Calculated properties

r2SCAN run on TaIr5 [Cmmm], neutral Ir-on-Ta antisite, 36-atom cell finished: density of states N(E) averaged over approximately EF ± 0.4 eV = 0.733 states/eV per atom
r2SCAN run on TaFePt2 [P4/mmm], neutral Pt on the Fe site, supercell size: 32 atoms finished: density of states N(E) averaged over approximately EF ± 0.4 eV = 0.656 states/eV per atom, spin polarization around the Fermi energy = 3.46 %, total spin moment ms of the cell = 9.054 Bohr magnetons, highest spin moment of any atom = 2.286 Bohr magnetons
rVV10 run on Co2CrS4 [P-42m] finished: density of states N(E) averaged over approximately EF ± 0.4 eV = 0.742 states/eV per atom, spin polarization around the Fermi energy = 18.88 %, polycrystalline shear modulus in the Voigt-Reuss-Hill approximation = 15.49 GPa, aggregate Young's modulus Y (VRH) = 40.75 GPa, elastic stiffness constant C11 = 126.6 GPa, elastic stiffness constant C12 = 16.00 GPa
PBEsol run on MnRh5Cu2 [I4/mmm], neutral Mn monovacancy, supercell size: 32 atoms (remark: doubtful: it relaxed to a cell whose proportions differ from the given one's by over 8%) finished: density of states N(E) averaged over approximately EF ± 0.4 eV = 1.158 states/eV per atom, spin polarization around the Fermi energy = 17.08 %, total spin moment ms of the cell = 4.769 Bohr magnetons, highest spin moment of any atom = 2.397 Bohr magnetons